{"compound": "Mg14NbCu", "space_group": "P-6m2", "method": "DFT (PBEsol)", "DOS within ~0.4 eV of EF [states/eV per atom]": 0.463}
{"compound": "intermetallic WCo", "space_group": "R-3m", "system": "(10-10) slab, 4.6 Å thick", "method": "PBEsol+DMFT", "maximum dynamically screened moment of a d shell in the paramagnetic state [μB]": 0.435, "maximum instantaneous local moment of a d shell [μB]": 1.541, "quasiparticle mass enhancement 1/Z": 1.475}
{"compound": "intermetallic SrIn8", "space_group": "I4/mmm", "method": "PET-OMAD-S (machine-learned potential)", "remark": "doubtful: it relaxed to a cell whose proportions differ from the given one's by over 8%", "formation energy from the elements [eV per atom]": -0.1}
{"compound": "Ba2AuP", "space_group": "R-3m", "system": "(11-20) surface, 9.3 Å film", "method": "hybrid DFT (HSE06)", "mean nearest-neighbour distance [Å]": 3.126, "film thickness (nucleus to nucleus) [Å]": 6.774, "minimum nearest-neighbour distance [Å]": 3.044}
{"compound": "intermetallic ScIrGa2", "space_group": "P21/m", "system": "(001) slab, 9.6 Å thick", "method": "DFT (PBEsol)", "electron work function [eV]": 3.5}
{"compound": "MgZn2SSe2", "space_group": "I-4m2", "system": "(100) slab, 6.0 Å thick", "method": "DFT (LDA)", "conduction band minimum below the vacuum level [eV]": 4.0}
{"compound": "HfNbAu", "space_group": "P4/nmm", "system": "neutral Nb vacancy, 24-atom cell, from the pure elements", "method": "DFT (r2SCAN)", "energy of formation [eV]": 2.8}
{"compound": "intermetallic YPdAuAg", "space_group": "I-4m2", "method": "optB88-vdW", "DOS within ~0.4 eV of EF [states/eV per atom]": 0.444}
{"compound": "MnPd2Ga", "space_group": "I4/mmm", "system": "(100) surface, 7.9 Å film", "method": "vdW-DF2", "electron work function [eV]": 4.7}
{"compound": "Y8Ir6CuAu", "space_group": "I4/mmm", "method": "DFT (PBEsol)", "DOS within ~0.4 eV of EF [states/eV per atom]": 0.507, "ΔH_mix relative to Y4Ir3Au (P4/mmm) and Y4Ir3Cu (P4/mmm) [meV atom⁻¹]": -0.625}
{"compound": "AgTl2CrCl6 (silver thallium chromium chloride)", "space_group": "C2/m", "system": "neutral interstitial Cl (Cl_{i}), 30 atoms/cell", "method": "DFT (LDA)", "total magnetization of the cell [μB]": 8, "largest on-site spin moment [μB]": 2.954}
{"compound": "Na4HgP2", "space_group": "R-3m", "system": "(11-20) surface, 12.4 Å film", "method": "HSE06@PBE", "ionization energy [eV]": 4.0}